First-principles data

We ran DFT-HSE06 on the (101) surface of Nb4GaSb2 (space group I4/mcm) (8.9 Å film) and found that its density of states within about 0.2 eV of the Fermi energy is 0.445 states/eV per atom.
When the Pu2Pt2In (1 0 0) surface (space group P4/mbm, no. 127) (3.8 Å film) is calculated with r²SCAN+SOC (remark: not the ground state), the density of states within about 0.2 eV of the Fermi energy is 1.154 states/eV per atom, the largest atomic spin magnetic moment is 5.163 μ_B and the maximum absolute local orbital moment is 1.504 μ_B.
We ran r²SCAN+SOC on the PtAuCuIn (1 0 0) surface (space group I-4m2, no. 119) (9.9 Å film) (remark: doubtful) and found that its density of states within about 0.2 eV of the Fermi energy is 0.391 states/eV per atom.
When YPdAuIn (space group F-43m, no. 216) is calculated with DFT-r2SCAN, the density of states within about 0.2 eV of the Fermi energy is 0.492 states/eV per atom and the Fermi-surface average of vF is 7.177 10⁵ m/s.
When Ti3Nb (space group Amm2, no. 38) is calculated with OFR2, the density of states within about 0.2 eV of the Fermi energy is 1.643 states/eV per atom and the Fermi-surface average of vF is 2.511 10⁵ m/s.
We ran DFT-HSE06 on the Co4Ni (0 1 0) surface (space group Immm, no. 71) (5.2 Å film) (remark: doubtful: the cells may be in different spin or electronic states, so their differences needn't come from the stated change) and found that its density of states within about 0.2 eV of the Fermi energy is 0.213 states/eV per atom, its spin polarization near EF is 5.11 % and its largest atomic spin magnetic moment is 2.046 μ_B.
When InAl2NAs2 (space group Cm, no. 8) is calculated with r²SCAN+D3(BJ), the density of states within about 0.2 eV of the Fermi energy is 0.038 states/eV per atom.
When Nb4CrN5 (space group I4/m, no. 87) is calculated with DFT-PBEsol, the density of states within about 0.2 eV of the Fermi energy is 0.437 states/eV per atom, the spin polarization near EF is 20.70 %, the modulus of rigidity (Hill average) is 117.5 GPa, the E_VRH is 313.9 GPa, the C11 is 468.9 GPa and the C12 is 271.4 GPa.